We ran r2SCAN on an extra Ba atom in amorphous InGaZnO4 (charge +2, mean over cells' lowest sites) (remark: this method missed its lab check; a learned potential made the glass) and found that its distance from Ba to its nearest atom is 2.54 Å. When an interstitial Ba impurity in carbon-doped silicon oxide (SiCOH) with 2 CH3 per 3 Si (charge 0, mean over cells' lowest sites) is calculated with r2SCAN (remark: this method missed its lab check; the glass is a bond-switching model), the distance from Ba to its nearest atom is 2.42 Å.